DFT results

compound & symmetry & case & theory & result \\
\hline
FePt4Zn & P4/mmm & - & hybrid DFT (HSE06) & atomic volume 14.5 Å3/atom \\
Hg$_3$S$_2$Se & P6$_3$mc, #186 & - & Stillinger-Weber (force field) & elastic tensor component C$_{44}$ 20.01 GPa; ν (Hill average) 0.341; polycrystalline P-wave velocity 3.410 km/s; transverse elastic wave velocity in the polycrystal 1.676 km/s; elastic Debye temperature θ$_D$ 189.0 K \\
CdMg3S3Te & R3m & - & PET-OMat-S (machine-learned potential) & bulk modulus 47 GPa \\
K4Ag3AuZr2S8 & C2 & +0.8% uniaxial strain along [001] & DFT (PBEsol) & unit-cell parameter a 11.82 angstrom; lattice parameter b 11.88 angstrom; cell length c 7.176 angstrom; crystal density 4.059 g cm⁻³; average distance from each atom to its closest neighbor 2.659 angstrom; minimum first-shell coordination distance d$_{min}$ of S 2.417 angstrom \\